DFT results

## Nb2CS2 (space group #166)
r2SCAN+rVV10 results
mass per unit volume: 5.45 g/cc
ΔE vs. competing phases: 36 meV/atom
cohesive energy Ec: 6.51 eV per atom
D(EF): 0.32 per eV per atom

## TlSm2Ge2 (space group #127)
DFT-r2SCAN results
mass per unit volume: 8.77 g/cc
ΔE vs. competing phases: 4 meV/atom
D(EF): 0.38 per eV per atom